DFT results

a shorted capacitor of tetragonal (P4mm) PbTiO3 (001) between Fe(001) electrodes (17 cation planes thick, ending in PbO, bcc Fe strained to fit the film, abrupt single-domain model, at the interface that the polarization points away from) was studied in r2SCAN+rVV10 (remark: not checked against measurements), where its areal density of contacts from the film's O to the electrode's Fe equals 6.6 per nm², its shortest length of contacts from the film's O to the electrode's Fe equals 1.83 Å, its mean length of contacts from the film's O to the electrode's Fe equals 1.83 Å, its areal density of contacts from the film's Pb to the electrode's Fe equals 6.6 per nm², its shortest length of contacts from the film's Pb to the electrode's Fe equals 2.70 Å and its mean length of contacts from the film's Pb to the electrode's Fe equals 2.70 Å.